Computed values

Sr2Fe2As2N [C2/m] by DFT-r2SCAN -> ΔHf -0.9 eV/atom
Hf3AlC2 MAX phase [P6_3/mmc] by DFT-r2SCAN -> ΔHf -0.9 eV/atom